Calculated properties

YbZnSn (P63mc) was studied in r²SCAN, where its states at the Fermi level equals 0.30 per eV per atom.
Ca$_{4}$Ta$_{2}$O$_{9}$ (P2$_{1}$/c, No. 14) was studied in r²SCAN, where its electron density of states mass equals 1.3 m_e, its effective density of conduction states at 300 K equals 3.7e+19 per cm³, its distance to the next conduction band equals 0.03 eV, its hole mass equals 13 m_e, its hole density of states mass equals 16 m_e and its effective density of valence states at 300 K equals 1.6e+21 per cm³.
Within r²SCAN, YAg$_{6}$Zn$_{6}$ (Immm, No. 71) is found to have a plasma frequency of 5.01 eV, a rms Fermi velocity of 6.73 ×10⁵ m/s, a resistivity times mean free path of 14.6 ×10⁻¹⁶ Ω m², a lowest plasma frequency of 4.75 eV, a highest plasma frequency of 5.44 eV and a resistivity times mean free path along best axis of 12.2 ×10⁻¹⁶ Ω m².
Ti$_{6}$TaNb$_{2}$ (Ibam, No. 72) was studied in r²SCAN, where its mean Bader charge (Ti) equals 0.67 e, its mean Bader charge (Ta) equals -2.33 e and its mean Bader charge (Nb) equals -0.85 e.